| formula | space group | system | theory | remark | substitution energy [eV] |
|---|---|---|---|---|---|
| ordered Sn0.125Ge0.5625Si0.3125 | Cm, No. 8 | bismuth replacing germanium (site 2 of 9), 1 in 27 | DFT (LDA) | - | 1.46 |
| L10 VIr | P4/mmm, No. 123 | tungsten replacing vanadium, 1 in 16 | AM05 | doubtful: it includes the strain energy of another functional's geometry | 0.48 |
| CaAgRhH6 | F-43m, No. 216 | nickel replacing rhodium, 1 in 4 | WC | doubtful: it includes the strain energy of another functional's geometry | 1.79 |
| YRh2GaSi | P4/nmm | Hf substituting for Y, 1 in 8 | vdW-DF3-opt2 | doubtful: it includes the strain energy of another functional's geometry | 0.96 |
| Mg2Ga | P-62m, No. 189 | lead replacing magnesium (13-fold site), 1 in 18 | r²SCAN+rVV10 | - | 0.67 |
| beta-InSe | P63/mmc | Mo substituting for Se, 1 in 16 | MACE-MPA-0 (machine-learned potential) | doubtful: it includes the strain energy of another functional's geometry | 4.74 |
| CaTi2O4 | Cmcm, No. 63 | lead replacing titanium, 1 in 12 | DFT-HSE06 | - | 5.96 |
| Cu2ZnSiSTe3 | Cm, No. 8 | antimony replacing tellurium (site 1 of 2), 1 in 12 | DFT-r2SCAN | - | 0.94 |
| Sc5Ga3 | C2/m, No. 12 | hafnium replacing scandium (site 3 of 4), 1 in 20 | DFT-PBEsol | - | 0.24 |
| ordered ZrIn0.5Al0.5 | I-4m2, No. 119 | vanadium replacing zirconium (site 1 of 2), 1 in 18 | DFT (LDA) | doubtful: it includes the strain energy of another functional's geometry | 1.30 |
| Ru2CoAl3 | Fmmm | Pt substituting for Al (next to 2 Co and 6 Ru), 1 in 12 | PET-MAD-S 1.6 (machine-learned potential) | - | 2.31 |
| Ti6Rh7Al16 | Fm-3m, No. 225 | gold replacing rhodium (site 1 of 2), 1 in 7 | vdW-DF-cx | doubtful: it includes the strain energy of another functional's geometry | 0.87 |
| caesium lead bromide | Cmcm, No. 63 | chlorine replacing bromine (4-fold site), 1 in 18 | r²SCAN+rVV10 | - | -0.24 |
| TaW3S2Se6 | Pmm2, No. 25 | tellurium replacing selenium (site 1 of 3), 1 in 12 | optB88-vdW | doubtful: it includes the strain energy of another functional's geometry | 0.78 |
| La8PtAs3Te4 | R-3m, No. 166 | bromine replacing tellurium (site 1 of 2), 1 in 8 | DFT-HSE06 | - | 0.44 |
| Ba3SrNb2O9 | P-3m1 | Na substituting for Ba (12-fold site), 1 in 9 | DFT-HSE06 | doubtful: the cell's symmetry or starting geometry may have kept it from a lower structure | 5.88 |
| BiAt | C2/m | Pb substituting for Bi (5-fold site), 1 in 12 | r²SCAN+rVV10 | doubtful: it includes the strain energy of another functional's geometry | -0.11 |
| Ba5Au2O8 | I4/mmm, No. 139 | cobalt replacing gold, 1 in 4 | DFT-r2SCAN | - | -0.88 |
| ordered CdS0.75Se0.25 | R3m, No. 160 | mercury replacing cadmium (site 1 of 8), 1 in 24 | DFT-HSE06 | - | 1.08 |
| ordered Mg0.125Cd0.125Hg0.75S | P-42m, No. 111 | bromine replacing sulfur (next to 1 Cd and 3 Hg), 1 in 16 | DFT-HSE06 | doubtful: it includes the strain energy of another functional's geometry | 0.24 |
| ordered InP0.625As0.375 | Cm, No. 8 | iron replacing indium (site 5 of 6), 1 in 16 | PET-OMat-S (machine-learned potential) | - | 1.48 |
| CaCoSi | P4/nmm, No. 129 | rhodium replacing cobalt, 1 in 8 | DFT-r2SCAN | - | -1.07 |
| Fe3Al2Si3 | P-1, No. 2 | tantalum replacing aluminum (13-fold site), 1 in 8 | AM05 | doubtful: it includes the strain energy of another functional's geometry | 1.42 |
| rock-salt scandium monosulphide | Fm-3m, No. 225 | gallium replacing scandium, 1 in 16 | DFT-r2SCAN | - | 3.21 |